Calculated properties

| compound | symmetry | case | theory | remark | lattice contribution to the thermal conductivity at 200 K [W/(m·K)] | lattice contribution to the thermal conductivity at 400 K [W/(m·K)] | lattice contribution to the thermal conductivity at 600 K [W/(m·K)] |
|---|---|---|---|---|---|---|---|
| 4H-SiC | P63mc | Er on C's site, 4H polytype, quasi-cubic (k) C site, charge +3, Er relaxed off the site, like an interstitial beside a vacancy, no free-carrier scattering, 1e20 defects/cm³, averaged over directions | r²SCAN + T-matrix and Boltzmann transport | this method missed its lab check on dopants that give free carriers; the defect's scattering is probably a little low | 133 | 75.6 | 58.1 |